LaCuO3 [Ama2]; DFT-r2SCAN; ε_inf: 6.16; ionic dielectric constant: 7.55; refractive index n: 2.48; birefringence: 0.635; sub-bandgap reflectance: 0.181; clamped-ion polarisability: 10.5 Å³ per formula unit
ZnBeTe2 [P-4m2, no. 115], p-type transport; HSE06 + spin-orbit coupling; peak thermoelectric power factor per relaxation time at 300 K: 5.2 ×10¹⁰ W/(m K² s); peak thermoelectric power factor per relaxation time at 600 K: 17 ×10¹⁰ W/(m K² s); peak thermoelectric power factor per relaxation time at 900 K: 32 ×10¹⁰ W/(m K² s)